At the GGA-PBEsol level, nickel aluminum boride (Ni$_{8}$Al$_{3}$B) (P422) shows a minimum optical phonon frequency ω$_{min}$ at the Γ point (imaginary modes negative) of 64.52 cm^-1.
At the GGA-PBEsol level, rock-salt CaO (Fm$\bar{3}$m) (under +1.5% shear between [110] and [001]) shows a minimum optical phonon frequency ω$_{min}$ at the Γ point (imaginary modes negative) of 273.1 cm^-1.
At the HSE level, InB$_{3}$P$_{2}$Sb$_{2}$ (P3m1) shows a minimum optical phonon frequency ω$_{min}$ at the Γ point (imaginary modes negative) of 56.31 cm^-1.
At the PET-OMAD-S+D3(BJ) (machine-learned potential) level, GaBP$_{2}$ (P3m1) shows a minimum optical phonon frequency ω$_{min}$ at the Γ point (imaginary modes negative) of 57.37 cm^-1.
According to r²SCAN, Ca2MnO3 (Immm) has a minimum optical phonon frequency ω$_{min}$ at the Γ point (imaginary modes negative) of 176.7 cm^-1.
At the HSE level, Mg$_{3}$Y intermetallic (Pm$\bar{3}$m) shows a minimum optical phonon frequency ω$_{min}$ at the Γ point (imaginary modes negative) of 158.4 cm^-1.
According to HISS, HfAu$_{4}$ intermetallic (I4/m) has a minimum optical phonon frequency ω$_{min}$ at the Γ point (imaginary modes negative) of 78.92 cm^-1.
According to HSE, tantalum niobium cobalt germanide (Ta$_{3}$NbCo$_{4}$Ge$_{4}$) (P$\bar{4}$3m) (uniaxial strain ε = -0.5% along [110]) has a minimum optical phonon frequency ω$_{min}$ at the Γ point (imaginary modes negative) of 120.1 cm^-1.
According to r²SCAN, Ga$_{7}$P$_{2}$As$_{3}$Sb$_{2}$ (R3m) has a minimum optical phonon frequency ω$_{min}$ at the Γ point (imaginary modes negative) of 33.38 cm^-1, a mean κ$_{lat}$ (T = 300 K) of 19.70 W m⁻¹ K⁻¹, a κ$_{L}$ perpendicular to c at room temperature of 22.98 W m⁻¹ K⁻¹ and an average κ$_{L}$ at room temperature (isotopically pure) of 20.12 W m⁻¹ K⁻¹.
At the SevenNet-l3i5 (machine-learned potential) level, WTiSi3C5 (P3m1) (-1.6% uniaxial strain along [11-20]) shows a minimum optical phonon frequency ω$_{min}$ at the Γ point (imaginary modes negative) of 53.36 cm^-1.
As measured, Cu2ZnSnSe4 (I-4) has a thermal conductivity of 3.2 W/(m K). At the r²SCAN level, kesterite-type Cu$_{2}$ZnSnSe$_{4}$ shows a minimum optical phonon frequency ω$_{min}$ at the Γ point (imaginary modes negative) of 60.95 cm^-1, a mean κ$_{lat}$ (T = 300 K) of 7.160 W m⁻¹ K⁻¹, a κ$_{L}$ perpendicular to c at room temperature of 7.097 W m⁻¹ K⁻¹, a lattice thermal conductivity κ$_{L}$ along c at room temperature of 7.285 W m⁻¹ K⁻¹ and an average κ$_{L}$ at room temperature (isotopically pure) of 7.232 W m⁻¹ K⁻¹.
At the r2SCAN+D3(BJ) level, W$_{3}$MoS$_{2}$Se$_{6}$ (P3m1) (under biaxial strain of +0.75% in the (0001) plane) shows a minimum optical phonon frequency ω$_{min}$ at the Γ point (imaginary modes negative) of 16.51 cm^-1.
At the MACE-MPA-0 (machine-learned potential) level, Ag$_{4}$SiGeS$_{6}$ (Cm) shows a minimum optical phonon frequency ω$_{min}$ at the Γ point (imaginary modes negative) of 21.70 cm^-1.
At the GGA-PBEsol level, WTaGeSi$_{3}$ (Amm2) shows a minimum optical phonon frequency ω$_{min}$ at the Γ point (imaginary modes negative) of 129.6 cm^-1, an electron-phonon coupling constant λ of 0.219 and an electron mean free path (EMFP) at room temperature of 13.83 nm.
According to HSE, sodium osmium fluoride (NaOsF$_{6}$) (R$\bar{3}$m) has a minimum optical phonon frequency ω$_{min}$ at the Γ point (imaginary modes negative) of -80.52 cm^-1.
At the GGA-PBEsol level, Ag$_{3}$PO$_{4}$ (I$\bar{4}$2m) shows a minimum optical phonon frequency ω$_{min}$ at the Γ point (imaginary modes negative) of -51.65 cm^-1.